DFT results

Compound  Symmetry  System  Method  Result
PtNaRbC2  P3m1  -  HSE06  crystallographic density D_x 4.621 g/cm^3; mean NN distance 2.104 Å; lattice parameter a 5.115 Å; cell length c 5.195 Å; average of the 12 shortest interatomic distances from the Na site 3.460 Å
AlZnCuIr  I-4m2  fixed IrCuZnGa cell  PET-OMAD-S (machine-learned potential)  frequency of the lowest Γ-point optical mode (negative values denote imaginary frequencies) 119.2 cm⁻¹